We ran HSE on a Si substitutional on Ga (4-fold site) in Fe1 Ga4 Sr1 [Pmma, orthorhombic] (substituted fraction x = 1/16) and found that its density of states within about 0.4 eV of the Fermi level is 0.283 states/eV per atom, its spin polarisation near the Fermi level is -13.38 % and its largest spin moment on one atom is 2.578 μB.
When In3 La3 Mg1 Sr1 [R3m, rhombohedral] is calculated with r²SCAN, the density of states within about 0.4 eV of the Fermi level is 0.643 states/eV per atom and the energy of mixing from La4MgIn3 and Sr4MgIn3 in the R-3m structure is -2.943 meV/atom.
When Ge2SbTe4 [P-1] is calculated with r²SCAN, the density of states within about 0.4 eV of the Fermi level is 0.330 states/eV per atom.
We ran r²SCAN on a N substitutional on O (next to 2 Ta) in Ba3 O9 Ta2 Ti1 [P-3m1, trigonal] (substituted fraction x = 1/27) and found that its density of states within about 0.4 eV of the Fermi level is 0.234 states/eV per atom.